## Rh2HfSn [Fm-3m], (110) surface
RPBE results
C adsorption energy (RPBE): 2.14 eV